Calculated properties

Crystal & System & Functional & Shortest bond from adsorbate S to surface Hf [Å] & Shortest bond from adsorbate C to surface Hf [Å] & Shortest bond from adsorbate O to surface Hf [Å] & Shortest bond from adsorbate C to surface O [Å] & Largest adsorption-induced change in S-C bond length [Å] & Largest adsorption-induced change in C-O bond length [Å] \\
\hline
COS adsorbed on bare monoclinic HfO2(-111) & coverage 0.76 per nm², intact & r²SCAN+rVV10 & 2.72 & 2.67 & 2.20 & 1.33 & 0.149 & 0.105 \\